Simulation summary

ωB97X-D3(BJ) run on an intermediate of the gas-phase ligand exchange Zr(CH3)F3 + Al(CH3)3 → Zr(CH3)2F2 + Al(CH3)2F, singlet, with both the old and the new bonds, off the path finished: Zr-F distance (bond that the reaction breaks) = 2.20 Å, Zr-F Mayer bond order (bond that the reaction breaks) = 0.33, Al-C distance (bond that the reaction breaks) = 2.05 Å, Al-C Mayer bond order (bond that the reaction breaks) = 0.78, Zr-C distance (bond that the reaction forms) = 2.55 Å, Zr-C Mayer bond order (bond that the reaction forms) = 0.37